With r2SCAN, we obtain for Ba2ZrS4 (I4/mmm) an ε∞ of 6.37, a lowest optic-mode frequency ω_opt,min of 54 cm⁻¹ and a maximum zone-center phonon frequency with LO-TO splitting of 428 cm⁻¹.